Computed values

When Mg10N in P-3m1 is calculated with phonons alone in PBEsol, at 300 K, the electron mean free path λ (300 K) is 17.1 nm.

When 4H-BaSrMn₂O₆ is calculated with r²SCAN+U, the highest magnetic moment on any atom is 2.54 Bohr magnetons, the Js is 0.00 T and the energy of the lowest non-ferromagnetic order relative to the ferromagnetic state is -60 meV per magnetic atom.

When Mn₄Al₃Si₅ in C2, #5 is calculated with r2SCAN meta-GGA, the volume per atom is 11.9 A^3/atom.

When Ba₂CdSbO₆ in Fm3̄m, #225 is calculated with r2SCAN meta-GGA, the shear modulus is 50 GPa and the E-modulus is 129 GPa.

We ran HSE06 hybrid DFT on As₂S₃ in Pnma, #62 and found that its calculated bandgap is 1.80 eV. In the lab, As2S3 (amorphous) shows an optical gap of 2.32 eV (298 K, Tauc gap).

We ran r²SCAN, from the optical spectrum on Sr₃Fe₂Nb₄O₁₁ in P4/mmm, #123 (wavelength: 633, thickness: 10) and found that its Drude plasma frequency is 2.83 eV.

When ScTe₄ (210) in P4/mcc, #124 is calculated with r²SCAN+rVV10, the specific surface energy is 0.37 J/m2.

We ran PBEsol, with HSE06's band energies on rutile SnO2 in P42/mnm and found that its acoustic phonon contribution to electron resistivity (to the nearest 5%) is 0.00 %, its electron transport lifetime τtr is 52 fs, its electron mobility μe along the most favorable axis, from full electron–phonon matrix elements is 490 cm² V⁻¹ s⁻¹, its magnitude of the thermoelectric power α for electron doping of 10¹⁸ cm⁻³ within that model is 260 μV/K, its HSE06 electron DOS effective mass is 0.23 m_0 and its μn in the basal plane of a hexagonal, trigonal or tetragonal structure is 340 cm² V⁻¹ s⁻¹.

We ran HSE06 hybrid DFT on CuNOF₄ in P2₁/m, #11 and found that its calculated bandgap is 3.48 eV.

When wurtzite BeS in P6₃mc, #186 is calculated with r2SCAN meta-GGA, the bulk elastic modulus is 97 GPa. In the lab, BeS (F-43m) shows a bulk modulus of 105 GPa.

When NbOCl in R3m, #160 is calculated with r²SCAN+rVV10, the shear modulus is 45 GPa and the E-modulus is 112 GPa.

We ran r2SCAN meta-GGA on ScBeZn in P6̄m2, #187 and found that its volume per atom is 15.4 A^3/atom.

We ran GGA-PBEsol on KBa₆In₂O₆ in I4/mmm, #139 and found that its bulk elastic modulus is 51 GPa.

We ran r2SCAN meta-GGA on the (10-13) surface of Sc3ZrTc8 in P3m1 and found that its specific surface energy is 2.48 J/m2.

We ran r2SCAN meta-GGA on Ir₃B₂ in R3̄c, #167 and found that its bulk elastic modulus is 310 GPa.

We ran r2SCAN meta-GGA on Sr₂ZrNbO₆ in P2₁/c, #14 and found that its signed spin polarisation of the current (majority +, minority −) is 0.00 %, its smallest unscreened plasma frequency for any polarisation direction is 1.97 eV, its free-carrier plasma frequency along the direction where it is highest is 2.69 eV, its electron mean free path–resistivity product λρ_0 is 30.7 10⁻¹⁶ Ω m², its resistivity × electron MFP, best axis is 25.0 10⁻¹⁶ Ω m² and its product of bulk resistivity and mean free path along the least favourable axis is 43.5 10⁻¹⁶ Ω m².

When WZ AlAs (carriers: holes) is calculated with PBEsol, with HSE06's band energies, the mobility of holes along the most favourable axis, computed using full matrix elements is 310 cm² V⁻¹ s⁻¹, the in-plane hole mobility (ab plane of a tetragonal, trigonal or hexagonal crystal) is 310 cm² V⁻¹ s⁻¹, the μp ∥ c (uniaxial crystal) is 130 cm² V⁻¹ s⁻¹, the μ(m*_DOS/m0)^(3/2) for holes is 100 cm² V⁻¹ s⁻¹, the hole transport lifetime τtr is 94 fs and the absolute value of the Seebeck coefficient S at p = 10¹⁸ cm⁻³ (p-type, same model) is 370 μV/K.

We ran r2SCAN meta-GGA on Mg₃TiSn₂N₆ in Pmc2₁, #26 and found that its ρ_calc is 4.58 g/cm³, its decomposition energy ΔEd (compound minus competing phases) is 41 meV/atom and its E_coh is 4.57 eV atom⁻¹.

We ran r2SCAN meta-GGA on Zn₃GaAl₅ in P3m1, #156 and found that its logarithmic moment ω_log of the Eliashberg spectral function at the r2SCAN level is 16.0 meV, its intrinsic London penetration depth calculated with r²SCAN is 27 nm, its coherence length ξ of the defect-free superconductor calculated with the r2SCAN functional is 1299 nm and its r2SCAN-calculated λ × mean-squared phonon energy is 252 meV².

When CsRbGa2TaO5(AsO4) in P212121 is calculated with r2SCAN meta-GGA, the shear modulus is 29 GPa and the E-modulus is 69 GPa.

When BaAgCuSiTe4 in I-4 is calculated with r2SCAN meta-GGA, the net magnetic moment μ is 0.00 μB per atom.

We ran G0W0@r²SCAN (with r²SCAN's spin-orbit coupling added) on K₂BiTaO₆ in Fm3̄m, #225 and found that its calculated direct QP gap (G₀W₀+SOC) is 2.76 eV and its calculated G₀W₀+SOC gap difference Eg(direct) − Eg(fundamental) is 0.04 eV.

We ran r²SCAN+rVV10 on Ac₂PbSe in I4₁/amd, #141 and found that its calculated bandgap is 0.00 eV.

We ran revTPSS on MoAlGe in Fdd2, #43 and found that its volume per atom is 14.8 A^3/atom.